We ran HSE06 with spin–orbit coupling on the Al$_{0.1875}$Ga$_{0.8125}$N/In$_{0.125}$Al$_{0.125}$Ga$_{0.75}$N heterojunction, (10$\bar{1}$0) orientation, at the in-plane lattice constant of Al$_{0.1875}$Ga$_{0.8125}$N (remark: this method failed a lab check: barrier for holes) and found that its band offset VBM(Al$_{0.1875}$Ga$_{0.8125}$N) − VBM(In$_{0.125}$Al$_{0.125}$Ga$_{0.75}$N) is -0.200 eV. We ran a dielectric-dependent hybrid with spin–orbit coupling on the YSc$_{0.25}$In$_{0.75}$O$_{3}$/PbTiO$_{3}$ heterojunction, (001) orientation, at the in-plane lattice constant of Sr$_{0.5}$Pb$_{0.5}$TiO$_{3}$ and found that its band offset VBM(YSc$_{0.25}$In$_{0.75}$O$_{3}$) − VBM(PbTiO$_{3}$) is -0.972 eV, its calculated E$_{g}$(YSc$_{0.25}$In$_{0.75}$O$_{3}$) is 5.51 eV and its calculated E$_{g}$(PbTiO$_{3}$) is 2.44 eV. We ran HSE06 with spin–orbit coupling on the Hg$_{0.1875}$Zn$_{0.8125}$Se/Ge heterojunction, (110) orientation, at the in-plane lattice constant of Ge and found that its band offset VBM(Hg$_{0.1875}$Zn$_{0.8125}$Se) − VBM(Ge) is -1.14 eV, its calculated E$_{g}$(Hg$_{0.1875}$Zn$_{0.8125}$Se) is 1.66 eV and its calculated E$_{g}$(Ge) is 0.716 eV. We ran a dielectric-dependent hybrid with spin–orbit coupling on the CaSn$_{0.75}$Ti$_{0.25}$O$_{3}$/KNbO$_{3}$ heterojunction, (001) orientation, at the in-plane lattice constant of CaSn$_{0.75}$Ti$_{0.25}$O$_{3}$ and found that its band offset VBM(CaSn$_{0.75}$Ti$_{0.25}$O$_{3}$) − VBM(KNbO$_{3}$) is -0.550 eV, its calculated E$_{g}$(CaSn$_{0.75}$Ti$_{0.25}$O$_{3}$) is 5.57 eV and its calculated E$_{g}$(KNbO$_{3}$) is 2.97 eV. When the Al$_{0.0625}$Ga$_{0.9375}$N/In$_{0.25}$Ga$_{0.75}$N heterojunction, (10$\bar{1}$0) orientation, at the in-plane lattice constant of GaN is calculated with HSE06 with spin–orbit coupling (remark: this method failed a lab check: barrier for holes), the band offset VBM(Al$_{0.0625}$Ga$_{0.9375}$N) − VBM(In$_{0.25}$Ga$_{0.75}$N) is -0.232 eV. When the Mg$_{0.1875}$Zn$_{0.8125}$O/ZnO heterojunction, (0001) orientation, at the in-plane lattice constant of GaN is calculated with HSE06 with spin–orbit coupling (remark: this method failed a lab check: barrier for holes), the band offset VBM(Mg$_{0.1875}$Zn$_{0.8125}$O) − VBM(ZnO) is -0.139 eV. When the BaTiO$_{3}$/BiScO$_{3}$ heterojunction, (001) orientation, at the in-plane lattice constant of BiScO$_{3}$ is calculated with a dielectric-dependent hybrid with spin–orbit coupling, the band offset VBM(BaTiO$_{3}$) − VBM(BiScO$_{3}$) is -0.586 eV, the calculated E$_{g}$(BaTiO$_{3}$) is 3.14 eV and the calculated E$_{g}$(BiScO$_{3}$) is 3.49 eV. We ran a dielectric-dependent hybrid with spin–orbit coupling on β-AlGaO3/β-Ga2O3 on β-Ga2O3(001) (remark: this method failed a lab check: barrier for holes) and found that its band offset VBM(β-AlGaO$_{3}$) − VBM(β-Ga$_{2}$O$_{3}$) is -0.140 eV. We ran a dielectric-dependent hybrid with spin–orbit coupling on KNbO3/KSbO3 on SrTiO3(001) and found that its band offset VBM(KNbO$_{3}$) − VBM(KSbO$_{3}$) is 0.371 eV, its calculated E$_{g}$(KNbO$_{3}$) is 2.98 eV and its calculated E$_{g}$(KSbO$_{3}$) is 1.44 eV. We ran HSE06 with spin–orbit coupling on the ZnO/Mg$_{0.375}$Zn$_{0.625}$O heterojunction, (0001) orientation, at the in-plane lattice constant of GaN (remark: this method failed a lab check: barrier for holes) and found that its band offset VBM(ZnO) − VBM(Mg$_{0.375}$Zn$_{0.625}$O) is 0.372 eV. When the Cd$_{0.1875}$Zn$_{0.8125}$O/Cd$_{0.25}$Zn$_{0.75}$O heterojunction, (0001) orientation, at the in-plane lattice constant of Cd$_{0.1875}$Zn$_{0.8125}$O is calculated with HSE06 with spin–orbit coupling (remark: this method failed a lab check: barrier for holes), the band offset VBM(Cd$_{0.1875}$Zn$_{0.8125}$O) − VBM(Cd$_{0.25}$Zn$_{0.75}$O) is 0.0265 eV. When SrHfO3/Ba0.5Pb0.5Hf0.75Ti0.25O3 on KNbO3(001) is calculated with a dielectric-dependent hybrid with spin–orbit coupling, the band offset VBM(SrHfO$_{3}$) − VBM(Ba$_{0.5}$Pb$_{0.5}$Hf$_{0.75}$Ti$_{0.25}$O$_{3}$) is -1.14 eV, the calculated E$_{g}$(SrHfO$_{3}$) is 6.32 eV and the calculated E$_{g}$(Ba$_{0.5}$Pb$_{0.5}$Hf$_{0.75}$Ti$_{0.25}$O$_{3}$) is 3.67 eV. When GaAs/Si0.03125Ge0.96875 on GaAs(110) is calculated with HSE06 with spin–orbit coupling, the band offset VBM(GaAs) − VBM(Si$_{0.03125}$Ge$_{0.96875}$) is -0.568 eV, the calculated E$_{g}$(GaAs) is 1.30 eV and the calculated E$_{g}$(Si$_{0.03125}$Ge$_{0.96875}$) is 0.720 eV. When the SrSn$_{0.25}$Ti$_{0.75}$O$_{3}$/SrTiO$_{3}$ heterojunction, (001) orientation, at the in-plane lattice constant of SrSn$_{0.25}$Ti$_{0.75}$O$_{3}$ is calculated with a dielectric-dependent hybrid with spin–orbit coupling, the band offset VBM(SrSn$_{0.25}$Ti$_{0.75}$O$_{3}$) − VBM(SrTiO$_{3}$) is -0.320 eV, the calculated E$_{g}$(SrSn$_{0.25}$Ti$_{0.75}$O$_{3}$) is 3.76 eV and the calculated E$_{g}$(SrTiO$_{3}$) is 3.43 eV. When the AlN/In$_{0.0625}$Al$_{0.8125}$Ga$_{0.125}$N heterojunction, (0001) orientation, at the in-plane lattice constant of Al$_{0.5625}$Ga$_{0.4375}$N is calculated with HSE06 with spin–orbit coupling (remark: this method failed a lab check: barrier for holes), the band offset VBM(AlN) − VBM(In$_{0.0625}$Al$_{0.8125}$Ga$_{0.125}$N) is -0.0899 eV. We ran a dielectric-dependent hybrid with spin–orbit coupling on β-Al1.5In0.5O3/β-AlGaO3 on β-Ga2O3(010) (remark: this method failed a lab check: barrier for holes) and found that its band offset VBM(β-Al$_{1.5}$In$_{0.5}$O$_{3}$) − VBM(β-AlGaO$_{3}$) is -0.233 eV. We ran a dielectric-dependent hybrid with spin–orbit coupling on the Ba$_{0.5}$Sr$_{0.5}$TiO$_{3}$/SrTiO$_{3}$ heterojunction, (001) orientation, at the in-plane lattice constant of KTaO$_{3}$ and found that its band offset VBM(Ba$_{0.5}$Sr$_{0.5}$TiO$_{3}$) − VBM(SrTiO$_{3}$) is -0.0107 eV, its calculated E$_{g}$(Ba$_{0.5}$Sr$_{0.5}$TiO$_{3}$) is 3.22 eV and its calculated E$_{g}$(SrTiO$_{3}$) is 3.37 eV. When the La$_{0.5}$Y$_{0.5}$ScO$_{3}$/LaAl$_{0.5}$Sc$_{0.5}$O$_{3}$ heterojunction, (001) orientation, at the in-plane lattice constant of SrTiO$_{3}$ is calculated with a dielectric-dependent hybrid with spin–orbit coupling, the band offset VBM(La$_{0.5}$Y$_{0.5}$ScO$_{3}$) − VBM(LaAl$_{0.5}$Sc$_{0.5}$O$_{3}$) is 0.108 eV, the calculated E$_{g}$(La$_{0.5}$Y$_{0.5}$ScO$_{3}$) is 6.37 eV and the calculated E$_{g}$(LaAl$_{0.5}$Sc$_{0.5}$O$_{3}$) is 6.46 eV. When SrZrO3/Ba0.5Pb0.5ZrO3 on PbSnO3(001) is calculated with a dielectric-dependent hybrid with spin–orbit coupling, the band offset VBM(SrZrO$_{3}$) − VBM(Ba$_{0.5}$Pb$_{0.5}$ZrO$_{3}$) is -0.940 eV, the calculated E$_{g}$(SrZrO$_{3}$) is 5.91 eV and the calculated E$_{g}$(Ba$_{0.5}$Pb$_{0.5}$ZrO$_{3}$) is 4.08 eV. We ran HSE06 with spin–orbit coupling on ZnO/Mg0.3125Cd0.25Zn0.4375O on ZnO(0001) (remark: this method failed a lab check: barrier for holes) and found that its band offset VBM(ZnO) − VBM(Mg$_{0.3125}$Cd$_{0.25}$Zn$_{0.4375}$O) is 0.190 eV. We ran HSE06 with spin–orbit coupling on the Al$_{0.0625}$Ga$_{0.9375}$N/GaN heterojunction, (0001) orientation, at the in-plane lattice constant of AlN (remark: this method failed a lab check: barrier for holes) and found that its band offset VBM(Al$_{0.0625}$Ga$_{0.9375}$N) − VBM(GaN) is -0.0565 eV. We ran HSE06 with spin–orbit coupling on the GaSb/In$_{0.0625}$Al$_{0.1875}$Ga$_{0.75}$As$_{0.375}$Sb$_{0.625}$ heterojunction, (001) orientation, at the in-plane lattice constant of In$_{0.58}$Ga$_{0.42}$As and found that its band offset VBM(GaSb) − VBM(In$_{0.0625}$Al$_{0.1875}$Ga$_{0.75}$As$_{0.375}$Sb$_{0.625}$) is 0.382 eV and its calculated E$_{g}$(GaSb) is 0.659 eV. We ran HSE06 with spin–orbit coupling on the Ge/Al$_{0.0625}$Ga$_{0.9375}$As$_{0.6875}$P$_{0.125}$Sb$_{0.1875}$ heterojunction, (110) orientation, at the in-plane lattice constant of GaAs and found that its band offset VBM(Ge) − VBM(Al$_{0.0625}$Ga$_{0.9375}$As$_{0.6875}$P$_{0.125}$Sb$_{0.1875}$) is 0.373 eV, its calculated E$_{g}$(Ge) is 0.711 eV and its calculated E$_{g}$(Al$_{0.0625}$Ga$_{0.9375}$As$_{0.6875}$P$_{0.125}$Sb$_{0.1875}$) is 1.23 eV. We ran a dielectric-dependent hybrid with spin–orbit coupling on the Y$_{0.5}$Bi$_{0.5}$ScO$_{3}$/Ba$_{0.5}$Sr$_{0.5}$TiO$_{3}$ heterojunction, (001) orientation, at the in-plane lattice constant of K$_{0.5}$Ag$_{0.5}$NbO$_{3}$ and found that its band offset VBM(Y$_{0.5}$Bi$_{0.5}$ScO$_{3}$) − VBM(Ba$_{0.5}$Sr$_{0.5}$TiO$_{3}$) is 0.629 eV, its calculated E$_{g}$(Y$_{0.5}$Bi$_{0.5}$ScO$_{3}$) is 4.19 eV and its calculated E$_{g}$(Ba$_{0.5}$Sr$_{0.5}$TiO$_{3}$) is 3.27 eV. We ran a dielectric-dependent hybrid with spin–orbit coupling on NaTa0.75Sb0.25O3/LaAlO3 on NdGaO3(001) and found that its band offset VBM(NaTa$_{0.75}$Sb$_{0.25}$O$_{3}$) − VBM(LaAlO$_{3}$) is -0.442 eV, its calculated E$_{g}$(NaTa$_{0.75}$Sb$_{0.25}$O$_{3}$) is 4.89 eV and its calculated E$_{g}$(LaAlO$_{3}$) is 5.44 eV. When the Ge/Al$_{0.9375}$Ga$_{0.0625}$As heterojunction, (110) orientation, at the in-plane lattice constant of GaAs is calculated with HSE06 with spin–orbit coupling, the band offset VBM(Ge) − VBM(Al$_{0.9375}$Ga$_{0.0625}$As) is 1.21 eV, the calculated E$_{g}$(Ge) is 0.711 eV and the calculated E$_{g}$(Al$_{0.9375}$Ga$_{0.0625}$As) is 1.96 eV. When the PbHf$_{0.25}$Sn$_{0.75}$O$_{3}$/BaSn$_{0.5}$Ge$_{0.5}$O$_{3}$ heterojunction, (001) orientation, at the in-plane lattice constant of PbHf$_{0.25}$Sn$_{0.75}$O$_{3}$ is calculated with a dielectric-dependent hybrid with spin–orbit coupling, the band offset VBM(PbHf$_{0.25}$Sn$_{0.75}$O$_{3}$) − VBM(BaSn$_{0.5}$Ge$_{0.5}$O$_{3}$) is 0.650 eV, the calculated E$_{g}$(PbHf$_{0.25}$Sn$_{0.75}$O$_{3}$) is 3.80 eV and the calculated E$_{g}$(BaSn$_{0.5}$Ge$_{0.5}$O$_{3}$) is 1.74 eV. We ran a dielectric-dependent hybrid with spin–orbit coupling on the LaScO$_{3}$/Y$_{0.5}$Bi$_{0.5}$ScO$_{3}$ heterojunction, (001) orientation, at the in-plane lattice constant of GdScO$_{3}$ and found that its band offset VBM(LaScO$_{3}$) − VBM(Y$_{0.5}$Bi$_{0.5}$ScO$_{3}$) is -0.858 eV, its calculated E$_{g}$(LaScO$_{3}$) is 6.21 eV and its calculated E$_{g}$(Y$_{0.5}$Bi$_{0.5}$ScO$_{3}$) is 4.19 eV. When In0.6875Ga0.3125As/CdS0.375Se0.625 on InP(110) is calculated with HSE06 with spin–orbit coupling, the band offset VBM(In$_{0.6875}$Ga$_{0.3125}$As) − VBM(CdS$_{0.375}$Se$_{0.625}$) is 0.972 eV, the calculated E$_{g}$(In$_{0.6875}$Ga$_{0.3125}$As) is 0.500 eV and the calculated E$_{g}$(CdS$_{0.375}$Se$_{0.625}$) is 1.56 eV. When the GaN/Al$_{0.5}$Ga$_{0.5}$N heterojunction, (0001) orientation, at the in-plane lattice constant of ZnO is calculated with HSE06 with spin–orbit coupling (remark: this method failed a lab check: barrier for holes), the band offset VBM(GaN) − VBM(Al$_{0.5}$Ga$_{0.5}$N) is 0.274 eV. When the Hg$_{0.0625}$Cd$_{0.9375}$S$_{0.3125}$Se$_{0.5}$Te$_{0.1875}$/In$_{0.8125}$Al$_{0.1875}$As heterojunction, (110) orientation, at the in-plane lattice constant of MgS$_{0.5}$Te$_{0.5}$ is calculated with HSE06 with spin–orbit coupling, the band offset VBM(Hg$_{0.0625}$Cd$_{0.9375}$S$_{0.3125}$Se$_{0.5}$Te$_{0.1875}$) − VBM(In$_{0.8125}$Al$_{0.1875}$As) is -0.509 eV, the calculated E$_{g}$(Hg$_{0.0625}$Cd$_{0.9375}$S$_{0.3125}$Se$_{0.5}$Te$_{0.1875}$) is 1.22 eV and the calculated E$_{g}$(In$_{0.8125}$Al$_{0.1875}$As) is 0.625 eV. When the SrHfO$_{3}$/Sr$_{0.5}$Pb$_{0.5}$HfO$_{3}$ heterojunction, (001) orientation, at the in-plane lattice constant of KTa$_{0.75}$Nb$_{0.25}$O$_{3}$ is calculated with a dielectric-dependent hybrid with spin–orbit coupling, the band offset VBM(SrHfO$_{3}$) − VBM(Sr$_{0.5}$Pb$_{0.5}$HfO$_{3}$) is -1.18 eV, the calculated E$_{g}$(SrHfO$_{3}$) is 6.31 eV and the calculated E$_{g}$(Sr$_{0.5}$Pb$_{0.5}$HfO$_{3}$) is 3.88 eV.